Computed values

GaY3O(010) in Cmcm by r2SCAN meta-GGA (remark: on (010), next to Y) -> r2SCAN H2* dissociation barrier 0.14 eV, adsorption energy ΔE_ads of H2 dissociated into neighboring fragments, calculated with r2SCAN -2.30 eV, E_TS(H2 dissociation, r²SCAN) -0.23 eV
titanium(III) nitride(100) by r2SCAN meta-GGA (remark: on (100), next to N and Ti) -> r2SCAN H2* dissociation barrier 0.90 eV, kinetic barrier to dissociative adsorption of H2 gas with the r2SCAN meta-GGA 0.81 eV, adsorption energy ΔE_ads of H2 dissociated into neighboring fragments, calculated with r2SCAN 0.74 eV, E_TS(H2 dissociation, r²SCAN) 0.81 eV
Sc5GeTe5(010) in C2/m by r2SCAN meta-GGA (remark: on (010), next to Ge and Sc) -> r2SCAN H2* dissociation barrier 0.87 eV, kinetic barrier to dissociative adsorption of H2 gas with the r2SCAN meta-GGA 0.686 eV, adsorption energy ΔE_ads of H2 dissociated into neighboring fragments, calculated with r2SCAN 0.62 eV, E_TS(H2 dissociation, r²SCAN) 0.69 eV
ZrZn in Pm-3m, (110) surface by r2SCAN meta-GGA (remark: on (110), next to Zr) -> r2SCAN H2* dissociation barrier 0.17 eV
Hf4CN3 in R-3m, (01-18) surface by r2SCAN meta-GGA (remark: on (01−18), next to Hf) -> r2SCAN H2* dissociation barrier 0.43 eV, kinetic barrier to dissociative adsorption of H2 gas with the r2SCAN meta-GGA 0.31 eV, adsorption energy ΔE_ads of H2 dissociated into neighboring fragments, calculated with r2SCAN -0.99 eV, E_TS(H2 dissociation, r²SCAN) 0.31 eV
Hf8C3N4 in C2/m, (001) surface by r2SCAN meta-GGA (remark: on the Hf4CN3 side of (001), next to C and Hf) -> r2SCAN H2* dissociation barrier 0.26 eV, kinetic barrier to dissociative adsorption of H2 gas with the r2SCAN meta-GGA 0.07 eV, adsorption energy ΔE_ads of H2 dissociated into neighboring fragments, calculated with r2SCAN -0.35 eV, E_TS(H2 dissociation, r²SCAN) 0.07 eV
In3CrO6 in R-3, (21-34) surface by r2SCAN meta-GGA (remark: on (21−34), next to In and O) -> r2SCAN H2* dissociation barrier 0.51 eV, kinetic barrier to dissociative adsorption of H2 gas with the r2SCAN meta-GGA 0.336 eV, E_TS(H2 dissociation, r²SCAN) 0.34 eV
Ag2CdGeS4 in Pna21, (100) surface by r2SCAN meta-GGA (remark: on (100), next to Cd and S) -> r2SCAN H2* dissociation barrier 1.22 eV, kinetic barrier to dissociative adsorption of H2 gas with the r2SCAN meta-GGA 1.161 eV, adsorption energy ΔE_ads of H2 dissociated into neighboring fragments, calculated with r2SCAN 0.71 eV, E_TS(H2 dissociation, r²SCAN) 1.16 eV